Calculated properties

According to HSE06, Pd substituting for Rh (Pd_Rh) in MgScRhZn (F-43m) (1/8 substitution) has an electronic DOS in a window of about ±0.4 eV centered on the Fermi energy of 0.476 states/eV per atom.
According to r2SCAN, F substituting for O (F_O) in calcium zirconate (R-3) (1/18 substitution) has an a of 5.590 Å, a c-axis length of 15.25 Å, a ⟨dNN⟩ (dopant site, 4-fold coordination) of 2.383 Å and a ΔV/V (per-atom volumes) of 0.722 %.
According to rev-vdW-DF2, a neutral C interstitial (Cᵢ) in Sr₈AuAs₅ (I-4) (28-atom supercell, elemental reference states) (remark: doubtful: it includes the strain energy of another functional's geometry) has an E_f of 3.11 eV.
At the TASK level, Fr₂AsOF₅ (I4mm) shows a me* of 1.22 m_0.
According to PBEsol, Zr₄As₃N (Pm-3m) (remark: doubtful: the cell and its end members may not have kept one structure) has a mixing enthalpy with respect to Fm-3m ZrN and Fm-3m ZrAs of 375.8 meV per atom.
At the MACE-MPA-0 (machine-learned potential) level, a neutral Mn vacancy (next to 2 Mn and 10 Pt) in Mn3Pt5 (P2/m) (32-atom cell, Mn-rich) shows an E_f of 1.89 eV.
According to r2SCAN+SOC, Ge substituting for Sn (Ge_Sn) in MoRh₆Sn (P4/mmm) (1/4 substitution) (remark: doubtful: it includes the strain energy of another functional's geometry) has an energy of substitution of 0.23 eV.
According to HSE06, Nb substituting for Mo (Nb_Mo) in alpha-molybdenum diboride (x_Nb = 25%) has an electronic DOS in a window of about ±0.4 eV centered on the Fermi energy of 0.347 states/eV per atom.
At the SG4 level, ZrGeSSe₃ (Cmc2₁) shows a me* of 0.47 m_0.
At the LDA level, As substituting for Ti (As_Ti) in tetragonal STO (I4/mcm) (1/8 substitution) (remark: doubtful) shows a total spin magnetic moment of the cell of 0.007 Bohr magnetons and a maximum site-projected spin moment of 0.001 Bohr magnetons.
According to PBEsol, the (11-20) surface of AuCoS2 (P63/mmc) (6.6 Å film) has a surface energy σ of 0.86 J/m^2.
According to r2SCAN, Li substituting for Ti in TiAu4 (C2/m) (1 in 6) has an energy of substitution of -0.34 eV.
At the r2SCAN level, a neutral Pt interstitial (Ptᵢ) in Ba₂Pt₃ (C2/c) (simulation box of 30 atoms) shows an electronic DOS in a window of about ±0.4 eV centered on the Fermi energy of 0.313 states/eV per atom.
At the PET-OMat-S (machine-learned potential) level, the (001) surface of Pd6Au5In (Immm) (18.7 Å film) shows a surface energy σ of 1.13 J/m^2.
According to HSE06, Ba4Bi2O (I4mm) has a calculated energy band gap of 1.12 eV.
According to TM, NbNi₂Si₂ (I4/mmm) has an electronic DOS in a window of about ±0.4 eV centered on the Fermi energy of 0.569 states/eV per atom.